We ran RPBE on a (210) slab of Ni2MnAl (Fm-3m, cubic) and found that its RPBE Ead(OH) is -1.19 eV, its DFT (RPBE) adsorption energy for Cl* is -1.61 eV and its E_ads(Cl) − E_ads(OH) (RPBE) is -0.42 eV.